DFT results

Crystal, Space group, Method, Remark, Heat of formation [eV atom⁻¹], experimental value
CLi4O6Ti, #5, MS2, doubtful: it includes the strain energy of another functional's geometry, -2.25, -
Ca2HfPtO6, C2/m, DFT (PBEsol), -, -2.57, -
Cu5In, #25, DFT (PBEsol), -, 0.08, -
Ca2O6SnTi, #99, rVV10, -, -2.79, -
O6PbSr2Ti, #225, MACE-MPA-0+D3(BJ) (machine-learned potential), -, -2.61, -
Al3As4Ga2Sb, #160, PBEsol+D3, doubtful: it includes the strain energy of another functional's geometry, -0.31, -
β-strontium bromide, #225, SevenNet-0 (machine-learned potential), -, -2.27, "SrBr2 (P4/n): formation enthalpy -717.6 kJ/mol, or -2.479 eV/atom (298 K)"
AlNb2, #194, DFT (PBEsol), -, -0.18, -
Mo5Ni, #187, PET-OMat-S (machine-learned potential), -, 0.34, -
Bi2NiO6Sn, #146, DFT (r2SCAN), doubtful: it includes the strain energy of another functional's geometry, -1.46, -
AlIn, #74, PET-OMAD-S (machine-learned potential), -, 0.17, -
cubic vanadium carbide, -, optB86b-vdW, -, -0.53, "formation enthalpy -100.8 kJ/mol (cubic, 298 K)"